First-principles data

compound; symmetry; case; functional; remark; electronic DOS in a window of about ±0.4 eV centered on the Fermi energy [states/eV per atom]
Ba₃N; P3̄1m; V_Ba (q = 0), 24-atom host supercell; r²SCAN+D4; -; 0.729
TaSSe; P3m1; -; LDA; doubtful; 0.651
AgCu₅Sn₂; Amm2; Au_Cu (site 1 of 3), with 20% gold; GGA-PBE; -; 0.267
MoCoSi; F4̄3m; V_Si (q = 0), 24-atom host supercell; revPBE; doubtful; 0.721